With Boltzmann equation in r2SCAN, with Zr's mass set to 47.9, we obtain for SnZr3O8 (P2) (temperature: 300, mass of: Zr, mass: 47.9) a share of the lattice thermal conductivity that is tunnelling between modes at 300 K by the Boltzmann equation in r2SCAN, with one element's mass changed of 6.50 %, a share of the heat-carrying phonons' scattering that is by four-phonon collisions at 300 K by the Boltzmann equation in r2SCAN, with one element's mass changed of 3.0 %, a free path beyond which half of the heat is carried at 300 K by the Boltzmann equation in r2SCAN, with one element's mass changed of 24.3 nm, a lattice thermal conductivity along a at 300 K by the Boltzmann equation in r2SCAN, with one element's mass changed of 9.17 W/(m K), a lattice thermal conductivity along b at 300 K by the Boltzmann equation in r2SCAN, with one element's mass changed of 6.07 W/(m K) and a lattice thermal conductivity along c at 300 K by the Boltzmann equation in r2SCAN, with one element's mass changed of 8.52 W/(m K). With Boltzmann equation in r2SCAN+D4, with S's mass set to 79, we obtain for BiS2 (C2/m) (temperature: 300, mass of: S, mass: 79.0) a share of the lattice thermal conductivity that is tunnelling between modes at 300 K by the Boltzmann equation in r2SCAN, with one element's mass changed of 12.58 %, a share of the heat-carrying phonons' scattering that is by four-phonon collisions at 300 K by the Boltzmann equation in r2SCAN, with one element's mass changed of 12.2 %, a free path beyond which half of the heat is carried at 300 K by the Boltzmann equation in r2SCAN, with one element's mass changed of 17.1 nm, a lattice thermal conductivity along a at 300 K by the Boltzmann equation in r2SCAN, with one element's mass changed of 1.31 W/(m K), a lattice thermal conductivity along b at 300 K by the Boltzmann equation in r2SCAN, with one element's mass changed of 2.00 W/(m K) and a lattice thermal conductivity along c at 300 K by the Boltzmann equation in r2SCAN, with one element's mass changed of 0.85 W/(m K). Calculations on HfLi2N2 (P-3m1) (temperature: 300, mass of: Li, mass: 1.0) with Boltzmann equation in r2SCAN, with Li's mass set to 1 yield a share of the lattice thermal conductivity that is tunnelling between modes at 300 K by the Boltzmann equation in r2SCAN, with one element's mass changed of 1.19 %, a share of the heat-carrying phonons' scattering that is by four-phonon collisions at 300 K by the Boltzmann equation in r2SCAN, with one element's mass changed of 8.6 %, a free path beyond which half of the heat is carried at 300 K by the Boltzmann equation in r2SCAN, with one element's mass changed of 68.8 nm, a lattice thermal conductivity along a at 300 K by the Boltzmann equation in r2SCAN, with one element's mass changed of 23.88 W/(m K), a lattice thermal conductivity along b at 300 K by the Boltzmann equation in r2SCAN, with one element's mass changed of 23.88 W/(m K) and a lattice thermal conductivity along c at 300 K by the Boltzmann equation in r2SCAN, with one element's mass changed of 10.67 W/(m K). With Boltzmann equation in r2SCAN, with Cd's mass set to 40.1, we obtain for UCd2O5 (C2/c) (temperature: 300, mass of: Cd, mass: 40.1) a share of the lattice thermal conductivity that is tunnelling between modes at 300 K by the Boltzmann equation in r2SCAN, with one element's mass changed of 29.56 %, a share of the heat-carrying phonons' scattering that is by four-phonon collisions at 300 K by the Boltzmann equation in r2SCAN, with one element's mass changed of 21.9 %, a free path beyond which half of the heat is carried at 300 K by the Boltzmann equation in r2SCAN, with one element's mass changed of 4.6 nm, a lattice thermal conductivity along a at 300 K by the Boltzmann equation in r2SCAN, with one element's mass changed of 2.29 W/(m K), a lattice thermal conductivity along b at 300 K by the Boltzmann equation in r2SCAN, with one element's mass changed of 1.66 W/(m K) and a lattice thermal conductivity along c at 300 K by the Boltzmann equation in r2SCAN, with one element's mass changed of 1.56 W/(m K). Calculations on BiO5P (P212121) (temperature: 300, mass of: Bi, mass: 121.8) with Boltzmann equation in r2SCAN, with Bi's mass set to 121.8 yield a share of the lattice thermal conductivity that is tunnelling between modes at 300 K by the Boltzmann equation in r2SCAN, with one element's mass changed of 6.22 %, a share of the heat-carrying phonons' scattering that is by four-phonon collisions at 300 K by the Boltzmann equation in r2SCAN, with one element's mass changed of 11.3 %, a free path beyond which half of the heat is carried at 300 K by the Boltzmann equation in r2SCAN, with one element's mass changed of 39.1 nm, a lattice thermal conductivity along a at 300 K by the Boltzmann equation in r2SCAN, with one element's mass changed of 5.01 W/(m K), a lattice thermal conductivity along b at 300 K by the Boltzmann equation in r2SCAN, with one element's mass changed of 2.92 W/(m K) and a lattice thermal conductivity along c at 300 K by the Boltzmann equation in r2SCAN, with one element's mass changed of 3.69 W/(m K). With Boltzmann equation in r2SCAN+rVV10, with Mg's mass set to 65.4, we obtain for Mg4TeSe3 (R3m) (temperature: 300, mass of: Mg, mass: 65.4) a share of the lattice thermal conductivity that is tunnelling between modes at 300 K by the Boltzmann equation in r2SCAN, with one element's mass changed of 2.00 %, a share of the heat-carrying phonons' scattering that is by four-phonon collisions at 300 K by the Boltzmann equation in r2SCAN, with one element's mass changed of 16.0 %, a free path beyond which half of the heat is carried at 300 K by the Boltzmann equation in r2SCAN, with one element's mass changed of 62.7 nm, a lattice thermal conductivity along a at 300 K by the Boltzmann equation in r2SCAN, with one element's mass changed of 10.00 W/(m K), a lattice thermal conductivity along b at 300 K by the Boltzmann equation in r2SCAN, with one element's mass changed of 10.00 W/(m K) and a lattice thermal conductivity along c at 300 K by the Boltzmann equation in r2SCAN, with one element's mass changed of 6.65 W/(m K). With Boltzmann equation in r2SCAN+rVV10, with Cd's mass set to 24.3, we obtain for ZnCd2Te3 (Cc) (temperature: 300, mass of: Cd, mass: 24.3) a share of the lattice thermal conductivity that is tunnelling between modes at 300 K by the Boltzmann equation in r2SCAN, with one element's mass changed of 2.00 %, a share of the heat-carrying phonons' scattering that is by four-phonon collisions at 300 K by the Boltzmann equation in r2SCAN, with one element's mass changed of 26.0 %, a free path beyond which half of the heat is carried at 300 K by the Boltzmann equation in r2SCAN, with one element's mass changed of 213.3 nm, a lattice thermal conductivity along a at 300 K by the Boltzmann equation in r2SCAN, with one element's mass changed of 7.44 W/(m K), a lattice thermal conductivity along b at 300 K by the Boltzmann equation in r2SCAN, with one element's mass changed of 7.06 W/(m K) and a lattice thermal conductivity along c at 300 K by the Boltzmann equation in r2SCAN, with one element's mass changed of 7.08 W/(m K). Calculations on AgBe2GaS4 (I-42m) (temperature: 300, mass of: S, mass: 79.0) with Boltzmann equation in r2SCAN, with S's mass set to 79 yield a share of the lattice thermal conductivity that is tunnelling between modes at 300 K by the Boltzmann equation in r2SCAN, with one element's mass changed of 1.57 %, a share of the heat-carrying phonons' scattering that is by four-phonon collisions at 300 K by the Boltzmann equation in r2SCAN, with one element's mass changed of 13.6 %, a free path beyond which half of the heat is carried at 300 K by the Boltzmann equation in r2SCAN, with one element's mass changed of 75.9 nm, a lattice thermal conductivity along a at 300 K by the Boltzmann equation in r2SCAN, with one element's mass changed of 7.18 W/(m K), a lattice thermal conductivity along b at 300 K by the Boltzmann equation in r2SCAN, with one element's mass changed of 7.18 W/(m K) and a lattice thermal conductivity along c at 300 K by the Boltzmann equation in r2SCAN, with one element's mass changed of 6.02 W/(m K).